DFT results

Q: What does LAK on r2SCAN geometries give for a Zn atom (bonded to 4 O; 2.89 Å from the defect) at interstitial H (charge -1; as a hydroxyl; nearest metals Ga at 2.4 Å, In at 2.8 Å, In at 2.8 Å, Ga at 2.9 Å and Zn at 2.9 Å) in amorphous InGaZnO4 of low density (5.53 g/cm³) (remark: such values missed their lab check; a learned potential made the glass; it may ionize in a larger cell; metals trap two of the electrons, and in HSE06 such forms are almost never as stable as charge +1; includes a lasting rearrangement of the glass; the sign means little, as η is near 1)?
A: The quadrupole coupling C_Q of ⁶⁷Zn is 18.9 MHz.